O1 Rb1 Tl1 (C2/m) by DFT (PBE) => volume per atom 27.2 Å^3/atom
Zn(OH)F (zinc hydroxyfluoride) (P6₃mc) by r2SCAN+rVV10 => calculated smallest direct gap 3.51 eV